{"formula": "NiAuPb2 intermetallic", "sg": "P-3m1, no. 164", "case": "-3.6% biaxial strain in the (10-10) plane", "xc": "vdW-DF2", "remark": "doubtful", "E_strained − E_unstrained [meV atom⁻¹]": 13.03}
{"formula": "Ga5Al3Sb4As4", "sg": "Amm2", "case": "-3% uniaxial strain along [100]", "xc": "r²SCAN", "E_strained − E_unstrained [meV atom⁻¹]": 7.913, "axial stress under uniaxial loading (tensile positive) [GPa]": -3.325}
{"formula": "GeZr2S3Se3", "sg": "P3m1, no. 156", "case": "-1.5% biaxial strain in the (10-10) plane", "xc": "r2SCAN+rVV10", "E_strained − E_unstrained [meV atom⁻¹]": 2.870, "mean biaxial stress (tension positive) [GPa]": -1.374}
{"formula": "α-tin(II) oxide", "case": "-3% uniaxial strain along [110], other dimensions held", "xc": "rVV10", "E_strained − E_unstrained [meV atom⁻¹]": 8.874, "axial stress under uniaxial loading (tensile positive) [GPa]": -5.172}
{"formula": "TiSe2 (titanium(IV) selenide)", "sg": "Pbcn, no. 60", "case": "-0.8% biaxial strain in the (001) plane", "xc": "rMS-RPBEl", "E_strained − E_unstrained [meV atom⁻¹]": 1.223, "mean biaxial stress (tension positive) [GPa]": -0.867}
{"formula": "AlB2N3", "sg": "Imm2, no. 44", "case": "+1% biaxial strain in the (010) plane", "xc": "PET-MAD-S 1.6+D3(BJ) (machine-learned potential)", "E_strained − E_unstrained [meV atom⁻¹]": 3.333, "mean biaxial stress (tension positive) [GPa]": 7.174}
{"formula": "Li10N3Br", "sg": "P-6m2", "case": "+2% biaxial strain in the (0001) plane", "xc": "r²SCAN", "E_strained − E_unstrained [meV atom⁻¹]": 3.153, "mean biaxial stress (tension positive) [GPa]": 2.394}
{"formula": "ZrSn3S7Se", "sg": "P3m1, no. 156", "case": "+2.25% shear strain between [11-20] and [1-100]", "xc": "rVV10", "E_strained − E_unstrained [meV atom⁻¹]": 1.610, "shear stress [GPa]": 0.960}
{"formula": "MgBe2SeS2", "sg": "Cc, no. 9", "case": "+2.4% uniaxial strain along [001], other dimensions held", "xc": "CHGNet 0.3.0+D3(BJ) (machine-learned potential)", "E_strained − E_unstrained [meV atom⁻¹]": 2.986, "axial stress under uniaxial loading (tensile positive) [GPa]": 2.190}
{"formula": "Mg2SSe", "sg": "R-3m", "case": "-1% biaxial strain in the (0001) plane", "xc": "MACE-MPA-0 (machine-learned potential)", "E_strained − E_unstrained [meV atom⁻¹]": 1.816, "mean biaxial stress (tension positive) [GPa]": -1.544}
{"formula": "calcium lead tin telluride CaPb2SnTe4", "sg": "P2/m, no. 10", "case": "+2.4% uniaxial strain along [001]", "xc": "r²SCAN", "E_strained − E_unstrained [meV atom⁻¹]": 2.900, "axial stress under uniaxial loading (tensile positive) [GPa]": 1.160}
{"formula": "Nb2Co intermetallic", "sg": "I4/mcm, no. 140", "case": "+3% biaxial strain in the (110) plane", "xc": "PET-OMAD-S (machine-learned potential)", "E_strained − E_unstrained [meV atom⁻¹]": 12.32, "mean biaxial stress (tension positive) [GPa]": 4.487}
{"formula": "Cd3Hg3Se2Te4", "sg": "Cm", "case": "-1.2% uniaxial strain along [010]", "xc": "r²SCAN", "E_strained − E_unstrained [meV atom⁻¹]": 0.603, "axial stress under uniaxial loading (tensile positive) [GPa]": -0.486}
{"formula": "cubic BaF2", "sg": "Fm-3m", "case": "-2% biaxial strain in the (001) plane", "xc": "PET-OMAD-S (machine-learned potential)", "E_strained − E_unstrained [meV atom⁻¹]": 4.395, "mean biaxial stress (tension positive) [GPa]": -1.821}
{"formula": "Sr4ZnCdBi4 intermetallic", "sg": "Cm, no. 8", "case": "+3.6% biaxial strain in the (001) plane, other dimensions held", "xc": "r2SCAN+rVV10", "E_strained − E_unstrained [meV atom⁻¹]": 23.81, "mean biaxial stress (tension positive) [GPa]": 2.844}
{"formula": "Al2NP", "sg": "R3m, no. 160", "case": "-4.5% biaxial strain in the (0001) plane", "xc": "N12", "E_strained − E_unstrained [meV atom⁻¹]": 36.01, "mean biaxial stress (tension positive) [GPa]": -7.652}